DFT results

Compound  Space group  measured  Method  Result
ZnTe  P3m1  ZnTe (F-43m): band gap 2.3 eV (bulk)  DFT (r2SCAN)  theoretical minimum direct band gap 1.805 eV
tetragonal Ru6Zn2SiGe3  I4mm  -  DFT (r2SCAN)  calculated density 10.21 g/cm³; average nearest-neighbor distance 2.538 Å; cell parameter a 4.213 Å; cell parameter along the c axis 18.02 Å; mean Si–neighbor distance (8 nearest neighbors) 2.546 Å; mean Ge–neighbor distance (8 nearest neighbors) 2.562 Å
tetragonal MgZnTe2  I-42d  -  DFT (r2SCAN)  volume per atom 31 Å^3/atom
La2B2O4SeS  Cm  -  DD-PBE0+SOC  theoretical minimum direct band gap 4.829 eV
Zn7S6Te  Imm2  -  DFT-PBEsol  ΔE_f -0.7 eV per atom
silver (Ag)  -  resistivity 1.62 μΩ cm (300 K, conductivity)  DFT (r2SCAN)  bulk resistivity at room temperature 2 micro-ohm cm
rhombohedral silver aluminum sulfide (AgAlS2)  R-3m  -  DFT-PBEsol  ΔE_f -0.8 eV per atom
orthorhombic Y2RhGe  Amm2  -  hybrid DFT (HSE06)  volume per atom 22 Å^3/atom